Calculated properties

Tm6ReO12 [No. 148] was studied in DFT-r2SCAN (remark: 4f moments left out; the magnetic order is undecided), where its net magnetic moment μ equals 0.05 μB/atom.
Within r2SCAN+rVV10, Hg2AlTaO6 [No. 148] is found to have a calculated density of 10.47 g/cm³, a signed distance to the hull of all other phases (positive above) of 60 meV/atom and an E_coh of 5.15 eV atom⁻¹.
Within PBEsol, Si: the Si(001) surface with 2 Cl and 2 H added, structure 5984ec is found to have an energy difference ΔE with respect to the starting configuration of 0.03 eV.
SrZnSi(0001) [No. 194] was studied in DFT-PBE, where its PBE barrier to dissociative adsorption of gas-phase NH3 equals 0.00 eV, its PBE dissociation barrier of adsorbed NH3 equals 0.62 eV, its PBE energy of the NH3 dissociation TS relative to the gas-phase molecule and clean surface equals -0.08 eV, its molecular adsorption energy of NH3 (PBE) equals -0.70 eV and its adsorption energy of dissociated NH3 (neighboring fragments, PBE) equals -1.36 eV.